Simulation summary

r2SCAN+rVV10 predicts that a neutral Pt interstitial in Mg3Y3PtCuAl [P3] (supercell of 27 atoms) has a DOS within ~0.4 eV of EF of 0.615 states/eV per atom.
r2SCAN+SOC predicts that La8Sn5P [I-4] has a DOS within ~0.4 eV of EF of 0.658 states/eV per atom.
MACE-MPA-0 (machine-learned potential) gives VMoMn2Co12 [Imm2] a K0 of 173 GPa.
r2SCAN gives Be2HgZnTe2Se2 [Cm] a harmonic average of the effective mass of holes over crystal directions of 0.326 m₀ and an enthalpy of mixing ΔH_mix from the P3m1 end members Be2HgZnTe4 and Be2HgZnSe4 of 22.82 meV per atom.
r2SCAN predicts that a neutral C vacancy in Ta3Nb2CN4 [P3m1] (40-atom cell) has an average nearest-neighbor outward relaxation at the defect site of 0.035 Å and a largest displacement magnitude among host-lattice atoms of 0.038 Å.
PBEsol predicts that ordered Hf0.5Zr0.5Ge [Pmc2_1] has a K0 of 138 GPa.
PBEsol predicts that NiCu4 [I4/mmm] has a K0 of 181 GPa.
optPBE-vdW gives the IrPTe(001) surface [P2_1/c] (film thickness 9.1 Å) a WF of 4.85 eV.
r2SCAN+SOC gives the Ta2VRu5(100) surface [Pbam] (film thickness 10.7 Å) a DOS within ~0.2 eV of EF of 0.677 states/eV per atom.
PBEsol gives La2IrRu2Ni [C2/m] a DOS within ~0.4 eV of EF of 0.859 states/eV per atom and an enthalpy of mixing ΔH_mix from the R-3m end members La2Ru3Ni and La2Ir3Ni of -2.076 meV per atom.
r2SCAN predicts that a Zn substitutional on Mg in Sr2Mg2SiGe [P4mm] (1/8 substitution) has a cell parameter a of 4.521 Å, a lattice parameter c of 7.523 Å, an average distance from the impurity site to the 4 nearest atoms of 2.756 Å and a lattice volume change on a per-atom basis of -1.408 %.
OFR2 predicts that a neutral Ca-on-Ba antisite in ordered Ba0.5Ca0.5N2 [C2] (supercell of 24 atoms) has a DOS within ~0.4 eV of EF of 0.488 states/eV per atom.